Computed values

| Compound | Space group | System | Theory | Result |
|---|---|---|---|---|
| Co₆HfZr₂Si₆ | C2/m | +1.6% (001) biaxial strain, out-of-plane dimension fixed | AM05 | density of states within about 0.4 eV of the Fermi level 0.633 states/eV per atom |
| NbPSe | Immm | +2% uniaxial strain along [010] | PET-MAD-S 1.6 (machine-learned potential) | energy relative to the unstrained cell 2.793 meV/atom; uniaxial stress, positive in tension 2.154 GPa |
| Na₆Cl₅I | Cmmm | under biaxial strain of +1% in the (001) plane | PET-MAD-S 1.6 (machine-learned potential) | energy relative to the unstrained cell 0.877 meV/atom; mean in-plane stress, positive in tension 0.560 GPa |
| ScAsO4 | I-4 | - | revPBE+D3(BJ)-ATM | bulk modulus 10 GPa |